According to PET-MAD, by classical dynamics, Sr₇Sn₁₀As₁₂ in P2/m (element: Sn, temperature: 800, vacancies: 2) (remark: an upper limit) has a log10 Sn self-diffusivity (or upper limit) in MD simulations with a universal machine-learned force field at T = 800 K and 2% Sn-site vacancy concentration of -8.11 cm²/s.